Calculated properties

SnPb2CaPo2Te2 (Pmmm, #47), start: HSE06 / G₀W₀@HSE06 with spin-orbit coupling / energy margin of the class assignment at the G0W0 level: 0.06 eV / signed inversion gap at the G0W0 level (negative when bands are inverted): -0.66 eV / persistent inversion energy in the single-shot GW approximation: -0.06 eV
MgSn3Te4 (Pm-3m), start: HSE06 / G₀W₀@HSE06 with spin-orbit coupling / energy margin of the class assignment at the G0W0 level: 0.12 eV
Sn2Sr (P-3m1, #164), start: HSE06 / G₀W₀@HSE06 with spin-orbit coupling / energy margin of the class assignment at the G0W0 level: 0.80 eV / signed inversion gap at the G0W0 level (negative when bands are inverted): -1.05 eV / persistent inversion energy in the single-shot GW approximation: -0.80 eV
Li2NiSn (F-43m), start: r²SCAN / G0W0's levels and their symmetry (from r²SCAN, with HSE06's spin-orbit coupling) / energy margin of the class assignment at the G0W0 level: 0.50 eV / signed inversion gap at the G0W0 level (negative when bands are inverted): -1.85 eV
Na2HgZnAs2 (P21/m), start: HSE06 / G₀W₀@HSE06 with spin-orbit coupling / energy margin of the class assignment at the G0W0 level: 0.05 eV / signed inversion gap at the G0W0 level (negative when bands are inverted): -0.05 eV / persistent inversion energy in the single-shot GW approximation: -0.05 eV
Sn2SrSb2As4 (P-3m1, #164), start: HSE06 / G₀W₀@HSE06 with spin-orbit coupling / energy margin of the class assignment at the G0W0 level: 0.12 eV / signed inversion gap at the G0W0 level (negative when bands are inverted): -0.75 eV / persistent inversion energy in the single-shot GW approximation: -0.12 eV
Cd4TlAs3 (R-3m), start: HSE06 / G₀W₀@HSE06 with spin-orbit coupling / energy margin of the class assignment at the G0W0 level: 0.01 eV / signed inversion gap at the G0W0 level (negative when bands are inverted): 0.01 eV / persistent inversion energy in the single-shot GW approximation: 0.01 eV
rhombohedral dibismuth tritelluride, start: HSE06 / G₀W₀@HSE06 with spin-orbit coupling / energy margin of the class assignment at the G0W0 level: 0.45 eV / signed inversion gap at the G0W0 level (negative when bands are inverted): -0.45 eV / persistent inversion energy in the single-shot GW approximation: -0.45 eV
Sb4Te2S (R-3m, #166), start: HSE06 / G₀W₀@HSE06 with spin-orbit coupling / energy margin of the class assignment at the G0W0 level: 0.86 eV / signed inversion gap at the G0W0 level (negative when bands are inverted): -0.86 eV
AuAgCa2As2 (Pmmn, #59), start: HSE06 / G₀W₀@HSE06 with spin-orbit coupling / energy margin of the class assignment at the G0W0 level: 0.42 eV / signed inversion gap at the G0W0 level (negative when bands are inverted): -0.42 eV / persistent inversion energy in the single-shot GW approximation: -0.42 eV
MgSb4Te4 (R-3m, #166), start: HSE06 / G₀W₀@HSE06 with spin-orbit coupling / energy margin of the class assignment at the G0W0 level: 0.16 eV / signed inversion gap at the G0W0 level (negative when bands are inverted): 0.16 eV
silver astatide (F-43m, #216), start: HSE06 / G₀W₀@HSE06 with spin-orbit coupling / energy margin of the class assignment at the G0W0 level: 1.12 eV / signed inversion gap at the G0W0 level (negative when bands are inverted): 1.12 eV
Sr3Sn (Pm-3m), start: HSE06 / G₀W₀@HSE06 with spin-orbit coupling / energy margin of the class assignment at the G0W0 level: 0.00 eV / signed inversion gap at the G0W0 level (negative when bands are inverted): -1.11 eV / persistent inversion energy in the single-shot GW approximation: 0.00 eV
WMgB4 (P6/mmm, #191) / G₀W₀@HSE06 with spin-orbit coupling / energy margin of the class assignment at the G0W0 level: 0.21 eV
BeHfSi (P63/mmc, #194) / G₀W₀@HSE06 with spin-orbit coupling / energy margin of the class assignment at the G0W0 level: 0.04 eV
LiBeGe14Bi (F-43m, #216), start: HSE06 / G₀W₀@HSE06 with spin-orbit coupling / energy margin of the class assignment at the G0W0 level: 0.41 eV
Bi2CdMg2 (P-3m1, #164), start: HSE06 / G₀W₀@HSE06 with spin-orbit coupling / energy margin of the class assignment at the G0W0 level: 0.21 eV / signed inversion gap at the G0W0 level (negative when bands are inverted): -0.85 eV / persistent inversion energy in the single-shot GW approximation: -0.21 eV
HgSbSe (R-3m, #166), start: HSE06 / G₀W₀@HSE06 with spin-orbit coupling / energy margin of the class assignment at the G0W0 level: 0.09 eV / signed inversion gap at the G0W0 level (negative when bands are inverted): 0.09 eV / persistent inversion energy in the single-shot GW approximation: 0.09 eV
GaGe14As (F-43m, #216), start: HSE06 / G₀W₀@HSE06 with spin-orbit coupling / energy margin of the class assignment at the G0W0 level: 0.28 eV / signed inversion gap at the G0W0 level (negative when bands are inverted): -0.64 eV / persistent inversion energy in the single-shot GW approximation: -0.28 eV
Pb2Mg3Na2 (Ibam, #72), start: HSE06 / G₀W₀@HSE06 with spin-orbit coupling / energy margin of the class assignment at the G0W0 level: 0.35 eV / signed inversion gap at the G0W0 level (negative when bands are inverted): -0.35 eV / persistent inversion energy in the single-shot GW approximation: -0.35 eV
HgSb2 (I4122, #98), start: HSE06 / G₀W₀@HSE06 with spin-orbit coupling / energy margin of the class assignment at the G0W0 level: 0.09 eV / signed inversion gap at the G0W0 level (negative when bands are inverted): -0.51 eV / persistent inversion energy in the single-shot GW approximation: -0.09 eV
cadmium monoantimonide (R-3m, #166), start: HSE06 / G₀W₀@HSE06 with spin-orbit coupling / energy margin of the class assignment at the G0W0 level: 0.61 eV / signed inversion gap at the G0W0 level (negative when bands are inverted): -1.33 eV / persistent inversion energy in the single-shot GW approximation: -0.61 eV
In2HgTe4 (R-3m, #166), start: HSE06 / G₀W₀@HSE06 with spin-orbit coupling / energy margin of the class assignment at the G0W0 level: 0.20 eV / signed inversion gap at the G0W0 level (negative when bands are inverted): -0.20 eV / persistent inversion energy in the single-shot GW approximation: -0.20 eV
Bi3PbPt4HfY3 (P-43m, #215), start: HSE06 / G₀W₀@HSE06 with spin-orbit coupling / energy margin of the class assignment at the G0W0 level: 0.75 eV / signed inversion gap at the G0W0 level (negative when bands are inverted): -0.75 eV / persistent inversion energy in the single-shot GW approximation: -0.75 eV